Computed values

According to r2SCAN-D4//ωB97X-D3(BJ), the gas-phase dissociative electron attachment e⁻ + Co(NH2)(iPr-amd) → Co(NH2)⁻ + iPr-amd (iPr-amd: N,N'-diisopropylacetamidinato) (remark: not checked against measurements) has a thermochemical threshold energy at 0 K of 2.90 eV.
At the DFT-HSE06 level, Al2SiO5/GaN(0001) interface with a nearby nitrogen vacancy (0.8 Å deep in GaN from interface 2, the N-polar (000-1) face of GaN in contact with Al2SiO5, coordinated by 3 Ga and 1 Si) (remark: one site in one model) shows a net spin moment (charge state +3) of 0.00 μB and a shortest distance across the vacancy, Ga-Ga (charge state +3) of 3.77 Å.
According to rev-vdW-DF2, the band of the O-H stretch of hydrogen-bonded OH bonded to two Hf (one mode per cell) at the reacting site after the step O-H* + ZrCl4 → O-ZrCl3* + HCl on hydroxylated m-HfO2(-111) with 2.3 terminal and 2.3 bridging OH groups per nm² (simulation cell of 1.3 nm²) (remark: not checked against measurements; the product may have lower forms) has an infrared intensity (per cell, field normal to the surface) of 25 km/mol.
According to DD-r2SCAN + one-dimensional multiphonon theory with HSE06 coupling, a Ge_Y center in cubic yttria (Y site with O coordination number 6 and average bond distance 2.28 Å, supercell moment 0 μB for charge -1, 1 μB for charge -2, metastable atomic arrangement for charge -1) (remark: one vibration describes it poorly; the carrier changes its orbital on the way; from an extrapolated curve; such values missed their lab check badly, and real capture can be far faster) has a direct multiphonon capture cross-section at 300 K (electron capture at charge -1) of 1.3e-17 cm².
According to DD-r2SCAN, a Cd_Sn center in rutile stannic oxide (P42/mnm) (spin state with total moment 3 μB for defect charge +1 and 2 μB for defect charge 0, metastable form of the defect at charge 0) has a mass-weighted displacement ΔQ between the charge states (+1/0) of 1.25 amu^½ Å and a largest displacement of an atom between the charge states (+1/0) of 0.08 Å.
According to DFT-HSE06, an O vacancy with added S near the interface of amorphous SiO2 on amorphous InGaZnO4 (3.3 Å into the amorphous InGaZnO4 from interface 1) (remark: one site in one model; includes a wider rearrangement of the stack; a lower structure may be missing; the passivant doesn't stay bonded at the defect; an unsure charge correction; not checked against measurements) has a binding energy (positive if bound) relative to a free S atom (Fermi level at the VBM of amorphous InGaZnO4) of 12.48 eV and a binding energy (positive if bound) relative to a free S atom (Fermi level at mid-gap of amorphous InGaZnO4) of 7.24 eV.
At the rev-vdW-DF2//r2SCAN+rVV10 level, the ligand transfer F* + AlCl(CH3)2 → Cl* + AlF(CH3)2, which hands Cl to a top Ga atom (originally bonded to 3 F and 2 O) on fluorinated β-Ga2O3(010) with 11.6 F/nm² (cell area 1.37 nm²) (remark: r2SCAN+rVV10 missed its lab check on barriers; a higher saddle may lie on the way; a lower path may exist; a more strongly bound state lies off this path; the ligand ends on another atom; the surface is metastable, as it has a lower form) shows an overall barrier (largest rise from any state to a later one, desorption included) of 1.41 eV.
At the LAK ΔSCF on r2SCAN geometries level, a metal with a share of the trapped electrons at an O vacancy holding one H (charge -1; with two electrons trapped on metals) in amorphous indium gallium zinc oxide with an atomic ratio of In:Ga:Zn = 2:1:3 (remark: not checked against measurements; a learned potential made the glass; most sites may ionize in a larger cell; some sites include a lasting rearrangement of the glass; most sites are probably less stable than at charge +1) shows a scatter (1σ) of the core-level Ga 2p binding-energy shift (over 6 sites where that is Ga) of 0.27 eV.
According to rev-vdW-DF2 with HSE06 band edges, a Cd_In center in cubic InAl3P4 (P-43m) (ordered alloy, chemical potentials referenced to the elemental phases) (remark: not checked against measurements) has a formation energy with Fermi level in mid gap of 0.63 eV and a most stable charge with Fermi level in mid gap of -1 e.
At the DFT-PBEsol level, interphase-boundary diffusion of Ru along coincidence-matched Cu(111)/β-Si3N4(0001) (9:1 supercell match, relative rotation 0°, with the strain (-0.3% and -0.3%) applied to Si3N4) (remark: the same calculation in r2SCAN missed its lab check; an idealized interface) shows a migration barrier of the pair of substitutional Ru and a vacancy on Cu sites (along [-101]) of 1.86 eV and a migration barrier of the pair of substitutional Ru and a vacancy on Cu sites (along [1-21]) of 1.86 eV.
According to DFT-PBEsol, the band of the C-H stretch of CH3 bonded to N (the higher in wavenumber of 2 such; 2 modes per cell) at the reacting site before the step NMe2* + H* → HNMe2 (earlier: HNMe2 dissociates at a bond to H) on clean Rh(111) surface (simulation cell of 1.0 nm²) (remark: such values missed their lab check in r2SCAN+rVV10) has a harmonic wavenumber (intensity-weighted mean) of 2921 cm-1.
At the DFT-r2SCAN level, the (Re_Mo–V_S) defect complex in 2H-molybdenum disulphide (P63/mmc) (2H stacking, cell parameters taken from experiment, defect charge +1) shows a Bader charge of Mo (one atom 4.0 Å from the defect's centre) of 1.25 e and a Bader charge of Mo (one atom 4.1 Å from the defect's centre) of 1.25 e.
According to ωB97M-V/SMD//B3LYP-D4, the cleavage of the Zn–O bond of the Zn(OH)(H2O)2–OGa(OH)2(H2O) cluster by H3PO4 in aqueous solution (model of In, Ga, Zn or Sn oxide, e.g. IGZO or ITO) (3 additional explicit waters, etchant concentration 1 mol/L, via initial coordination of the entering group to the metal) (remark: this method missed its lab check; includes the metal's uptake of water; the metal may hold too few waters; forms with a further bridge, which can be much lower, were left out) has a Gibbs energy of the reactant complex relative to the separated reactants (25 °C) of -57.9 kJ/mol, a Gibbs energy of the first transition state relative to the separated reactants (Zn-O forms, 25 °C) of -44.6 kJ/mol, a Gibbs energy of the intermediate relative to the separated reactants (with the bond whole and a new group other than water on the metal, 25 °C) of -77.9 kJ/mol and a Gibbs energy of the product complex relative to the separated reactants (25 °C) of -67.4 kJ/mol.
At the HSE06 on r2SCAN geometries level, an O atom (bonded to 1 In and 2 Ga; to 2 In and 2 Ga without the defect; 2.53 Å from the defect) at interstitial H (charge -1; as H on metal; nearest metals In at 1.8 Å, In at 1.9 Å, Ga at 2.9 Å, Ga at 3.0 Å and Ga at 3.1 Å) in amorphous In-Ga-Zn oxide (In:Ga:Zn = 3:2:1) (remark: such values missed their lab check; a learned potential made the glass; usually not the lowest form at this charge; includes a lasting rearrangement of the glass) shows a quadrupole coupling C_Q of ¹⁷O of 4.62 MHz.
According to optB88-vdW on rev-vdW-DF2 geometries, an ordered monolayer of the alcohol C8H18O (R-OH → RO* + ½ H2, R = octyl) on bare Ni(111) surface (5.5 molecules per square nanometre, with 2 in the computational cell) (remark: this kind of calculation missed its lab check; such changes were mostly too negative; noisy by about 0.05 eV) has a change in work function on coating of -2.17 eV.
At the transition-state theory on RPBE with PBEsol's prefactor level, a single Zr adatom at a B step (with a triangular microfacet) of Pt(111) (remark: the same calculation in r2SCAN+rVV10 missed its lab check on barriers; the adatom is metastable, as it's lower once it enters or rearranges the surface; the program warned about an electronic state; the prefactor is assumed, and may be tenfold off; only a scale, as the barrier is under 3 kT) shows a rate per path of descending the step by exchange (25 °C) of 4.6e+11 s⁻¹, a rate per path of descending the step by exchange (100 °C) of 6.6e+11 s⁻¹, a rate per path of descending the step by exchange (250 °C) of 9.9e+11 s⁻¹ and a rate per path of descending the step by exchange (400 °C) of 1.2e+12 s⁻¹.
At the PBE0-D3(BJ)/SMD//B3LYP-D4 level, Si-O bond breaking by HF2⁻(aq) in SiGe modeled as a SiH2(GeH3)-OH cluster (1 M etchant, 3 more waters treated explicitly, associative channel) (remark: this method missed its lab check; rough, as its top isn't a saddle) shows a Gibbs energy barrier at 25 °C (largest rise from the reactants or any minimum reached first) of 51.1 kJ/mol and a log10 of the Eyring rate per bond in s⁻¹ (25 °C, 1 mol/L of etchant) of 3.8.
At the detailed balance with unit sticking on optB88-vdW//rev-vdW-DF2 level, N(CH3)3* on Al/Cu-terminated η2-CuAl(001), Miller indices in the b < c < a setting (remark: the same calculation in rev-vdW-DF2 missed its lab check on binding energies) shows a log10 of the desorption rate constant in s⁻¹ (200 °C) of 3.9, a log10 of the desorption rate constant in s⁻¹ (300 °C) of 6.1 and a log10 of the desorption rate constant in s⁻¹ (400 °C) of 7.7.
According to DFT-r2SCAN, cubic CuBe (Pm-3m) (fully relaxed (110)[1-11] shear deformation) has a strain normal to the plane (at 17.5% shear strain) of 2.2 % and a strain normal to the plane (at 19.2% shear strain) of 2.4 %.
At the PBEsol ΔSCF on r2SCAN+rVV10 geometries level, an O atom (bonded to C and Si; one of 2 alike) of intact adsorbed Si(OEt)4 on bare (0001) β-Si3N4 (coverage = 0.67/nm2) (remark: not checked against measurements; the surface is metastable, as it has a lower form; partly dissociated, with a bond stretched by over 18%) shows a core-level O 1s binding-energy shift (relative to O bonded to C and Si in gaseous Si(OEt)4) of 0.23 eV.
At the PBEsol on r2SCAN geometries level, vacancy-assisted Cr migration in orthorhombic Mo2C (dimolybdenum carbide) (Pbcn) (on the Mo site, paired with a V_Mo, axes a < c < b) shows a magnetic moment of Cr (at the transition state) of 0.88 μB.
At the ωB97M-V//r2SCAN+rVV10 level, the reaction Zn* + 2 F* + 2 SiBr4(g) → ZnBr2(g) + 2 SiFBr3(g) at the added Zn atom (originally bonded to 5 F) on ZnF2(110) with one added ZnF2 unit (cell area 1.65 nm²) (remark: r2SCAN+rVV10 missed its lab check on which materials etch) shows an overall reaction energy per atom removed of -0.37 eV.
According to PBEsol on HSE06 geometries, the (Ga_Hf–V_O) defect complex in HfZrO4 (HZO) (Pc) (polar orthorhombic phase, Hf and Zr in alternate (001) planes, charge -2, spin 1/2, on the O site with 2 Hf and 1 Zr at a mean 2.11 Å, about C1 symmetry, nucleus: Zr with 7 O at 2.04 to 2.25 Å, 3.52 Å from the atom with the most spin) (remark: hardly checked against measurements for such a metal; much of the isotropic part may be the PAW potential's error; the isotropic part is numerically unsure by about 3 MHz; the orbital term is left out, and may be large; the isotropic part lacks core polarization) has an isotropic ⁹¹Zr hyperfine coupling a of -7.99 MHz.
At the DFT-HSE06 level, a Co_i center in gamma-indium monoselenide (remark: a lower state may be missing; a further charge may be stable; this method missed its lab check) shows a lowest stable charge of 0.00 e.
According to HSE06 on r2SCAN geometries, an O atom (bonded to 2 In and 1 Zn; to 3 In and 1 Zn without the defect; 3.63 Å from the defect) at interstitial H (charge -1; as a hydroxyl; nearest metals Zn at 2.5 Å, Zn at 2.6 Å, In at 2.7 Å, In at 2.8 Å and In at 3.1 Å) in amorphous indium gallium zinc oxide with an atomic ratio of In:Ga:Zn = 1:3:6 (remark: such values missed their lab check; a learned potential made the glass; metals trap two of the electrons, and in HSE06 such forms are almost never as stable as charge +1) has a quadrupole coupling C_Q of ¹⁷O of -3.91 MHz.
According to DD-PBE0 on r2SCAN geometries, an added gallium atom in amorphous SiOₓ at x = 1.75 (most stable site in each amorphous cell, cell-averaged) (remark: not checked against measurements; the glass is a bond-switching model) has a transition level above valence band (+1/0) of 4.89 eV.
According to PBEsol ΔSCF on r2SCAN+rVV10 geometries, a Cl atom (bonded to Cl, and to Ga of the surface) of intact adsorbed Cl2 on clean (10-10) surface of GaN (coverage = 1.01/nm2) (remark: not checked against measurements; at best metastable, as a reacted form is lower; less sure, as electrons probably drifted into a level that the hole pulls down) has a core-level Cl 2p3/2 binding-energy shift (relative to Cl bonded to Cl in gaseous Cl2) of -3.20 eV.
According to DFT-PBEsol, the band of the antisymmetric Ti-O stretch of O bonded to C and Ti (mixed with the O-C stretch of CH3 bonded to O; one mode per cell) at the reacting site after the step Hf-O-H* + Ti(OMe)4 → Hf-O-Ti(OMe)3* + MeOH (earlier: HfCl4 binds at O-H and loses Cl as HCl, then H2O replaces the grafted group's Cl with OH, releasing HCl (three times)) on α-cristobalite SiO2(101) with 4.9 single silanols per nm² (1.6 nm² cell) (remark: such values missed their lab check in r2SCAN+rVV10; the product may have lower forms) has a harmonic wavenumber of 639 cm-1.
According to r2SCAN ΔSCF on r2SCAN+rVV10 geometries, a surface O atom (bonded to Ta, and to Hf of the adsorbate; 1.0 Å below the adsorbate-free surface's top heavy atom) beside the adsorbed product of the step O-H* + O-Hf(NMe2)3* → (O)2Hf(NMe2)2* + HNMe2 (earlier: Hf(NMe2)4 binds at O-H and loses NMe2 as HNMe2) on amorphous Ta2O5 with 4.7 OH groups/nm² (coverage = 0.79/nm2) (remark: its lab check passed, but had no case like this; one small patch, and a learned potential made the glass; the surface is metastable, as it has a lower form; the product may have lower forms) has a core-level O 1s binding energy (from the vacuum level of the adsorbate-free surface, calibrated to one measured line) of 534.60 eV, a core-level O 1s binding-energy shift (relative to the substrate's own line) of -0.63 eV, an initial-state part of the O 1s shift (relative to the substrate's own line) of -0.65 eV and a final-state (screening) part of the O 1s shift (relative to the substrate's own line) of 0.02 eV.
At the PBEsol on r2SCAN geometries level, borosilicate glass (4 B : 15 Si) with a single La interstitial (charge state +3, EF at midgap, averaged over the lowest-energy site of each cell) (remark: not checked against measurements; the glass is a bond-switching model) shows a solution energy (against bulk La) of 0.93 eV and a solution energy (against a free La atom) of -3.81 eV.
According to DFT-HSE06, the (Si_Hf–V_Hf) defect complex in hafnon (hafnium orthosilicate) (charge -1, spin 1/2, about C1 symmetry, nucleus: Si with 4 O at 1.59 to 1.67 Å, part of the defect, 3.94 Å from the atom with the most spin) (remark: the isotropic part lacks core polarization) has a principal ²⁹Si hyperfine value (smallest in size) of 0.23 MHz, a principal ²⁹Si hyperfine value (middle in size) of 0.24 MHz and a principal ²⁹Si hyperfine value (largest in size) of -0.42 MHz.
At the LC-ωPBE-D3(BJ)/SMD//B3LYP-D4 level, the cleavage of the Ge-H bond of GeH(SiH3)2-H (a cluster model of SiGe) by OH⁻ with N(CH3)4⁺ in aqueous solution (1 M pre-complexed etchant, +3 explicit H2O, direct reaction, no adduct formed) (remark: this method missed its lab check) shows a Gibbs energy of the reactant complex relative to the separated reactants (25 °C) of 24.3 kJ/mol, a Gibbs energy of the intermediate relative to the separated reactants (with the bond broken and a new group on the center, 25 °C) of 117.2 kJ/mol, a Gibbs energy of the second transition state relative to the separated reactants (H transfer, 25 °C) of 118.2 kJ/mol and a Gibbs energy of the product complex relative to the separated reactants (25 °C) of 20.9 kJ/mol.